First-principles data

Q: What does r²SCAN give for Fe89Ta11 metallic glass (remark: a learned potential made the glass)?
A: The volumetric mass density is 9.107 g/cm^3, the mean coordination number (MCN) is 12.689, the mean bond length is 2.626 Å and the ΔE_form is 0.120 eV/atom.

Q: What does r²SCAN+rVV10 give for amorphous 72TiO2-28SiO2 (mol%) (remark: a learned potential made the glass)?
A: The glass-limit thermal conductivity at 300 K from Cahill's formula is 1.1 W/(m K), the high-temperature limit of the Cahill-Pohl minimum thermal conductivity is 1.3 W/(m K), the vL is 5.93 km/s and the transverse sound velocity vt is 3.29 km/s.